DFT results

With PET-MAD-S 1.6 (machine-learned potential), we obtain for Cd4HgSTe4 (space group Imm2) a shear modulus (Hill average) of 12.91 GPa, a Young's modulus (Hill average) of 34.97 GPa, a highest zone-centre vibration of the computed cell of 255.1 cm⁻¹, an energy of mixing from Hg5STe4 and Cd5STe4 in the Imm2 structure of 13.37 meV/atom, a Poisson's ratio (Hill average) of 0.354 and a longitudinal speed of sound in a polycrystal of 3.093 km/s.
Calculations on silicon substituting for arsenic (site 1 of 2) in Ga3As2Sb (space group P3m1) (1 in 8) with GGA-PBEsol yield a lattice constant a of 4.104 Å, a lattice constant c of 10.15 Å, a mean distance from the doped site to its 4 nearest neighbours of 2.407 Å and a change in volume per atom of -0.831 %.
Calculations on a neutral Ge vacancy (next to 4 Ge) in Si4Ge3Sn (space group P3m1) (32-atom cell) with GGA-PBEsol yield a density of states within about 0.4 eV of the Fermi level of 0.173 states/eV per atom.
Calculations on the (100) face of niobium phosphide (NbP) (space group I41md) (5.0 Å film) with GGA-PBE yield a work function of 4.5 eV.
Calculations on Hf3Zr2N5 (space group Immm) with revPBE (remark: doubtful: it includes the strain energy of another functional's geometry) yield an energy of formation of -1.8 eV per atom.
Calculations on the neutral tantalum self-interstitial in Ta2LuYO8 (space group C2) (24-atom cell, from the pure elements) with r2SCAN meta-GGA yield a defect formation energy of 5.2 eV.
Calculations on the (110) face of NiFeBeSi (space group F-43m) (9.5 Å film) with WC (remark: doubtful: it includes the strain energy of another functional's geometry) yield a surface energy of 2.4 J/m².
With MACE-MPA-0 (machine-learned potential), we obtain for ordered ScAl1.5In1.5O6 (space group R3) an energy of formation of -2.7 eV per atom.